{"compound": "GaN:Te (P63mc, [Te] = 2.7×10²¹ cm⁻³, 6.25% of N sites)", "system": "periodic neutral impurities, r2SCAN lattice of the undoped host, spin-orbit coupling neglected", "method": "HSE06 on r2SCAN geometries", "remark": "not checked against measurements; its carriers are neither clearly free nor bound; the valence band edge is ill-defined", "calculated mean energy of the Te p level in the gap (above the valence band edge) [eV]": 0.87, "calculated bottom of the Te p level in the gap (above the valence band edge) [eV]": 0.86, "calculated top of the Te p level in the gap (above the valence band edge) [eV]": 0.89, "filling fraction of the gap level with Te p character [%]": 100, "share on Te of the Te p level in the gap [%]": 42}
{"compound": "Si-terminated IrSi(011) surface with one Si atom at 1.5 Å depth replaced by In", "system": "crystal axes b, a, c in order of increasing length", "method": "BEEF-vdW on rescaled rev-vdW-DF2 geometries", "remark": "the same calculation in rev-vdW-DF2 missed its lab check on pure metals; metastable, as the impurity lies lower away from the site; reference state: a whole plane shifted sideways, so it may depend on the slab's size", "E_segr from a like site at 4.5 Å depth to this site (negative if exothermic) [eV]": 0.10}
{"compound": "fifth intermediate in the aqueous cleavage of the Si-N bond of Si(NH2)3-NH2 (a cluster model of silicon nitride) by water (helped by HF)", "system": "3 further explicit waters, etchant at 1 mol/L, associative path; at this point: adduct", "method": "B3LYP-D4/C-PCM", "distance between the central Si and the leaving N [Å]": 1.982, "length of the new Si-O bond [Å]": 1.664, "angle between the newly bound group and the leaving group at the reaction center [°]": 86}
{"compound": "(101) surface of α-cristobalite SiO2 with 4.9 Q³ silanols/nm²", "system": "gain peak (mostly the bend of OH bonded to Hf and Si) in the infrared difference spectrum (after less before, reacting groups only, field normal to the surface, 20 cm-1 line width) of the step O-H* + HfCl4 → O-HfCl3* + HCl, 1.6 nm² per periodic cell", "method": "r2SCAN+rVV10", "remark": "not checked against measurements; the product may have lower forms", "ΔI_IR gained per cell (equal-height single line) [km/mol]": 130}
{"compound": "amorphous hydrogenated silicon carbonitride (a-SiCN:H) containing 39 at.% hydrogen (Si36N22C28H54 model)", "system": "reaction Si-CH3 + H2 → Si-H + CH4 of one molecule with one Si-CH3 bond, scission of one 1.86 Å bond chosen for its low-lying transition state, with 3 N and 1 C around the attacked silicon and 3 H and 1 Si around the leaving carbon, whose other bonds lie 109°, 112° and 113° from it", "method": "r2SCAN on r2SCAN+rVV10 geometries", "remark": "not checked against measurements; the glass is a bond-switching model", "pre-reactive complex energy relative to the separated reactants (free molecule and empty glass) [eV]": -0.03}
{"compound": "4H-silicon carbide", "system": "interstitial As, in the lowest-energy configuration along its migration path", "method": "PBEsol", "remark": "not checked against measurements", "defect relaxation volume in charge state +3 at E_F = E_VBM [Å3]": 26.4, "trace of the relaxation volume tensor for q = +3, E_F at the CBM [Å3]": 26.9}
{"compound": "gaseous AlCl(OSiMe3)", "system": "name: chloro(trimethylsiloxo)aluminium", "method": "ωB97M-V//ωB97X-D3(BJ)", "remark": "not checked against measurements", "vertical ionization potential [eV]": 8.30, "adiabatic ionization energy (rearranged cation) [eV]": 6.62, "electron affinity (vertical) [eV]": 1.58, "adiabatic EA [eV]": 2.17, "vertical detachment energy (VDE) of the anion [eV]": 2.71}
{"compound": "(010)-oriented 180° domain boundary in polar orthorhombic Hf0.5Zr0.5O2, space group Pca2_1", "system": "with the tetragonal pattern reversed and the polar layers shifted by half a cell, cations ordered in planes that alternate along a", "method": "HSE06 on r2SCAN+rVV10 geometries", "remark": "not checked against measurements", "domain wall energy per unit area [mJ/m²]": 363.7, "E_b for whole-wall migration by one step, oxygen staying within its cation tetrahedron [mJ/m²]": 258.8}
{"compound": "gaseous MoI2", "system": "name: molybdenum diiodide", "method": "ωB97X-D3(BJ)", "center-to-ligand Mo-I separation [Å]": 2.576, "angle I-Mo-I [°]": 126}
{"compound": "MgZn2-type CsNa2", "system": "r2SCAN-relaxed structure", "method": "PBEsol + Boltzmann transport with a constant mean free path", "remark": "the same calculation in r2SCAN missed its lab check", "apparent carrier concentration from the magnitude of the mean Hall coefficient at 295 K [×10²² cm⁻³]": 0.800, "Hall mobility per nm of mean free path at 295 K [cm²/(V s)]": 2.20}
{"compound": "(111)-oriented silicon in which every top surface atom carries one H atom", "system": "etch step (*Si)GeI3 → *SiI + GeI2(g) (GeI2 leaving), A_cell = 1.15 nm²", "method": "transition-state theory on r2SCAN+rVV10", "remark": "this method missed its lab check on barriers", "lg(k/s⁻¹) for surmounting the energy barrier at 25 °C": -3.9, "lg(k/s⁻¹) for surmounting the energy barrier at 250 °C": 3.3, "lg(k/s⁻¹) for surmounting the energy barrier at 600 °C": 7.1}
{"compound": "a-Al2O3 with a surface OH coverage of 7.2 per nm²", "system": "reaction O-H* + MoO2Cl2 → O-MoO2Cl* + HCl at a full inhibitor layer of 1,3-diisopropylimidazol-2-ylidene (bound by IiPr → IiPr*; 0.9 per nm²), in-plane cell area 1.11 nm²", "method": "optB88-vdW//r2SCAN+rVV10", "remark": "not checked against measurements; one patch of a glass that a learned potential made; the slab has a lower form", "ΔE‡ relative to the separated reactants [eV]": -1.11, "activation energy E_a referenced to the adsorbed state [eV]": 0.71, "reaction energy with the products still adsorbed, referenced to the separated reactants [eV]": -1.84, "E(separated products) − E(separated reactants) [eV]": -1.11}
{"compound": "amorphous InGaZnO4", "system": "O atom (neighbours Zn at 1.96 Å (which has 4 O), Zn at 1.97 Å (4 O), In at 2.06 Å (4 O); 2.31 Å from the defect) at interstitial H (charge -1; as H on metal; nearest metals In at 1.8 Å, Zn at 2.0 Å, In at 2.2 Å, In at 2.7 Å and Zn at 2.8 Å)", "method": "HSE06 on r2SCAN geometries", "remark": "such values missed their lab check; a learned potential made the glass; usually not the lowest form at this charge", "oxygen-17 quadrupolar coupling C_Q [MHz]": -5.00, "quadrupole asymmetry parameter η": 0.51}
{"compound": "bare Ru(0001)", "system": "band of the antisymmetric N-C stretch of CH3 bonded to N (mixed with the rock of CH3 bonded to N; skeletal bend at Ru bonded to N and 9 Ru; one mode per cell) at the reacting site before the step NMe2* + H* → HNMe2 (earlier: HNMe2 dissociates at a bond to H), 1.0 nm² cell", "method": "PBEsol", "remark": "such values missed their lab check in r2SCAN+rVV10", "band position (harmonic approximation) [cm⁻¹]": 1130}
{"compound": "gas-phase reaction SBr2 → SBr + Br", "method": "a collision-limit estimate on r2SCAN-D4//PBE0-D3(BJ)", "remark": "not checked against measurements", "upper limit of log10 k∞ (k∞ in s⁻¹) at 200 °C": -6.7, "upper limit of log10 k∞ (k∞ in s⁻¹) at 300 °C": -2.8, "upper limit of log10 k∞ (k∞ in s⁻¹) at 400 °C": 0.0}
{"compound": "titanium disilicide", "space_group": "Fddd, No. 70", "system": "interstitial F, a further low-energy defect structure, host Si shifted out of lattice positions, 2 Si and 1 Ti around the F atom, which lies 1.14 Å from the closest ideal Si site", "method": "PBEsol on rescaled r2SCAN geometries", "remark": "not checked against measurements", "relative energy (above r2SCAN's most stable site, which has F next to 1 Si and 2 Ti, host Si displaced off the lattice sites; without zero-point energy) [eV]": -0.04}